DFT results

Q: What does DFT (LDA) give for monoclinic NbCr₂Mn₃Ru₆ (C2/m) (remark: doubtful: it includes the strain energy of another functional's geometry)?
A: The ΔE_mix vs. P4/mmm NbMnRu₂ and P4/mmm CrMnRu₂ is 17.37 meV atom⁻¹.

Q: What does DFT-r2SCAN give for monoclinic Nb₂CrMn₃Ru₆ (C2/m) (remark: doubtful: it includes the strain energy of another functional's geometry)?
A: The ΔE_mix vs. P4/mmm NbMnRu₂ and P4/mmm CrMnRu₂ is 2.538 meV atom⁻¹.